Simulation summary

Crystal & Case & Theory & Remark & Result \\
\hline
clean Si(001)-2×1, strained by −1.5% in its plane & neutral In atom on Si's site, 2.29 nm² cell & r2SCAN+rVV10 & includes a rearrangement of the surface & mean length of the In atom's bonds to the host (in the fourth atomic layer (under a dimer row)) 2.60 Å \\
clean Ge(001)-2×1 & reaction In (adatom) + Ge (top layer) → In (top layer) + Ge (adatom) (incorporation of an adatom), 2.56 nm² cell & r2SCAN+rVV10 & - & mean length of the In atom's bonds to the host (as an adatom) 2.96 Å; mean length of the In atom's bonds to the host (in the top layer) 2.67 Å \\
bare GaAs(110) & neutral In atom on Ga's site, 1.35 nm² cell & r2SCAN+rVV10 & - & mean length of the In atom's bonds to the host (in the top atomic layer) 2.58 Å; mean length of the In atom's bonds to the host (in the second atomic layer) 2.62 Å; mean length of the In atom's bonds to the host (in the third atomic layer) 2.59 Å; mean length of the In atom's bonds to the host (in the fourth atomic layer) 2.58 Å; mean length of the In atom's bonds to the host (in the sixth atomic layer) 2.58 Å \\
clean GaN(10-10) & reaction In (adatom) + Ga (top layer) → In (top layer) + Ga (adatom) (incorporation of an adatom), 1.32 nm² cell & r2SCAN+rVV10 & - & mean length of the In atom's bonds to the host (in the top layer) 2.35 Å \\